Q: What does RPBE give for vacancy-trapped phosphorus in Co (space group P6₃/mmc) (ferromagnetic, P coordinated by 12 Co, including the vacancy formation energy, referenced to PH₃ with H₂ released) (remark: not checked against measurements)?
A: The heat of solution without zero-point correction is -0.37 eV and the solution energy E_sol including zero-point energy is -0.56 eV.

Task: estimate the r2SCAN on r2SCAN+rVV10 geometries result for one triplet O2 molecule in silicon-rich amorphous SiN:H network in which H makes up 13% of the atoms (Si₅₂N₅₆H₁₆ cell) (guest in the most stable position of one cell, its centre 2.57 Å from the nearest atom of the empty glass, nearest guest–host pair O–H at 2.53 Å) (remark: not checked against measurements; the glass is a bond-switching model; the search can miss sites where the gas takes an electron or reacts).
Answer: incorporation energy relative to the isolated gas species (negative if bound) -0.01 eV

Q: What does r²SCAN give for the Pd_N defect in TaN (space group P6̄2m) (remark: not checked against measurements; may not be converged with the cell's size)?
A: The solution energy of Pd relative to bulk Pd and N₂ is 8.23 eV.

Task: estimate the r²SCAN result for the Rhᵢ defect in NbC (space group Fm3̄m) (remark: not checked against measurements).
Answer: heat of solution of Rh from bulk rhodium 6.91 eV

Task: estimate the r2SCAN+rVV10 on rescaled r2SCAN geometries result for B trapped at a vacancy of Ti in Ti2N (space group P42/mnm) (B next to 1 N, including the vacancy's formation, B taken from α-rhombohedral B, removed Ti referred to the pure element) (remark: not checked against measurements).
Answer: heat of solution without zero-point correction 4.26 eV

Q: What does optB86b-vdW on r2SCAN geometries give for a gold atom occupying a nitrogen lattice site in N3 Nb4 (space group I4/mmm) (most stable of the symmetry-inequivalent sites) (remark: not checked against measurements)?
A: The solution energy of Au relative to bulk Au and N₂ is 7.92 eV.

Task: estimate the r2SCAN+rVV10 on rescaled r2SCAN geometries result for I bound to the Ta vacancy in TaC (space group Fm3̄m) (relative to the defect-free crystal, I adjacent to 6 C, HI as I source and H₂ as by-product, pure Ta as reservoir for the removed Ta) (remark: not checked against measurements).
Answer: heat of solution without zero-point correction 10.14 eV and E_sol incl. r2SCAN ZPE 10.16 eV

Task: estimate the RPBE on r2SCAN geometries result for the Pdᵢ defect in V₂N (space group P3̄1m) (remark: not checked against measurements).
Answer: heat of solution of Pd from bulk palladium 4.92 eV